When Na_Zr (site 1 of 2) in ordered Hf0.5Zr0.375Ti0.125 [Pmn21, No. 31] (sublattice concentration 1/12) is calculated with r2SCAN+SOC, the electronic density of states near the Fermi level (within about 0.4 eV) is 0.948 states/eV per atom. When ZrNiCu4 [F-43m, No. 216] is calculated with r²SCAN, the electronic density of states near the Fermi level (within about 0.4 eV) is 0.466 states/eV per atom. When ScInAlN3 [P3m1] is calculated with HSE, the computed largest gap near EF is 2.054 eV and the computed E_LUMO − E_HOMO is 2.054 eV. When a freestanding sheet of ordered HfSe1.2Te0.8 is calculated with r²SCAN, the electron affinity (EA) is 4.82 eV. We ran PET-OMat-S (machine-learned potential) on Vac_Nb⁰ (12-fold site) in Nb3VRu4 [P4/mmm, No. 123] (32-atom cell, chemical potentials of the pure elements) and found that its formation energy is 1.75 eV. When a (110) film of Ti6C5 (about 9 Å thick, with Zr for the outermost Ti) is calculated with GGA-PBEsol, the computed band-gap energy is 0.00 eV. When Mg5Sb [Cmmm, No. 65] is calculated with HSE, the electronic density of states near the Fermi level (within about 0.4 eV) is 0.346 states/eV per atom. When Sr_Sc in delafossite ScCuO2 [R-3m, No. 166] (sublattice concentration 1/7) is calculated with r²SCAN, the substitution energy E_sub is 3.64 eV. When V_Ni⁰ (12-fold site) in Ni2CuAl5 [R3m, No. 160] (32-atom cell, chemical potentials of the pure elements) is calculated with r2SCAN+rVV10, the formation energy is 1.31 eV. We ran GW (G0W0 from r2SCAN) on V_Te⁰ (next to 2 Be and 2 Cd) in BeCd4Te5 [Imm2, No. 44] (30-atom host supercell) and found that its computed largest gap near EF is 2.090 eV and its computed E_LUMO − E_HOMO is 2.090 eV. We ran SevenNet-0 (machine-learned potential) on Pt2NiSi4 [R-3m] and found that its elastic stiffness c11 is 130.7 GPa, its elastic stiffness c12 is 124.8 GPa, its elastic stiffness c13 is 118.0 GPa, its elastic stiffness c33 is 281.4 GPa and its elastic stiffness c44 is 8.61 GPa. We ran optB86b-vdW on the (001) facet of HfFeGe [I4/mmm, No. 139] (13.1 Å thin film) (remark: doubtful) and found that its vacuum work function is 3.58 eV. We ran MN15-L on Sr2YScAg2S2Se4 [C2/m, No. 12] and found that its computed band-gap energy is 1.68 eV. When Cu_Pb in La2PbTiO6 [R3, No. 146] (sublattice concentration 1/4) is calculated with r²SCAN, the total magnetic moment per cell is 1 Bohr magnetons and the highest spin moment of any atom is 0.483 Bohr magnetons. When TiVMo2N4 [P-6m2, No. 187] is calculated with GGA-PBEsol, the computed band-gap energy is 0.00 eV. When O_i⁰ in BaHBr2 [P2/m, No. 10] (32-atom cell, chemical potentials of the pure elements) is calculated with PBEsol+D3(BJ) (remark: doubtful: it includes the strain energy of another functional's geometry), the formation energy is -3.09 eV. When Ge_Sb in Cu4InSb [F-43m, No. 216] (sublattice concentration 1/4) is calculated with PET-MAD-S 1.6+D3(BJ) (machine-learned potential), the substitution energy E_sub is 0.04 eV. We ran GGA-PBEsol on the (100) surface of Co3Pt2Ni4 [C2/m] (11.4 Å film) and found that its specific surface energy is 2.63 J/m2. We ran r²SCAN on Pb_Zr⁰ (7-fold site) in Zr5Pb3As [P63/mcm, No. 193] (36-atom cell, chemical potentials of the pure elements) and found that its formation energy is 3.10 eV. We ran AM05 on Sn_Ge in Sr2GeO4 [P21/c, No. 14] (sublattice concentration 1/4) and found that its computed largest gap near EF is 3.200 eV and its computed E_LUMO − E_HOMO is 3.200 eV. When Ir_Rh in KSrRhH6 [F-43m, No. 216] (sublattice concentration 1/8) is calculated with r²SCAN, the unit-cell edge length a is 7.733 Å, the average nearest-neighbor distance at the 6-coordinate dopant site is 1.675 Å and the change in average atomic volume is 0.048 %. When SrY3Au4Al4 [Pm, No. 6] is calculated with r²SCAN, the volume is 21.5 Å³ per atom. We ran r²SCAN on V_S⁰ (site 4 of 7) in Hf3TaS7Se [P3m1, No. 156] (36-atom cell, chemical potentials of the pure elements) (remark: doubtful: it includes the strain energy of another functional's geometry) and found that its formation energy is 2.61 eV. When the (010) facet of Cd5ZnO6 [C2/m, No. 12] (4.9 Å thin film) is calculated with PBEsol+D3 (remark: doubtful: it includes the strain energy of another functional's geometry), the specific surface energy is 1.79 J/m2. We ran GGA-PBEsol on Mg4PtSn [R-3m, No. 166] and found that its elastic stiffness c33 is 69.48 GPa, its elastic stiffness c44 is 17.92 GPa and its νH is 0.348. When a sheet of CrAlSe3 [P21/m] (2 layers) is calculated with revTPSS, the electron affinity (EA) is 4.72 eV. We ran GGA-PBEsol on Si_Ge (site 2 of 3) in ordered Sn0.4Ge0.6 [C2/m, No. 12] (sublattice concentration 1/18) and found that its substitution energy E_sub is 0.19 eV. We ran optB86b-vdW on MoGe2 [P6222] (remark: doubtful) and found that its 589 nm refractive index is 4.929. We ran GGA-PBEsol on the (101) facet of Pd2AgCu3 [P4/mmm, No. 123] (8.5 Å thin film) and found that its vacuum work function is 4.62 eV. We ran r2SCAN+D3(BJ) on CaAu2GeS2Se2 [C2, No. 5] and found that its computed largest gap near EF is 1.298 eV and its computed E_LUMO − E_HOMO is 1.298 eV. We ran r²SCAN on La2Ag2Sn3 [P21/m, No. 11] and found that its electronic density of states near the Fermi level (within about 0.4 eV) is 0.305 states/eV per atom. When Si_Sn⁰ (site 4 of 4) in Si3GeSn2 [P3m1, No. 156] (36-atom cell, chemical potentials of the pure elements) is calculated with LDA (remark: doubtful: it includes the strain energy of another functional's geometry), the formation energy is 0.07 eV.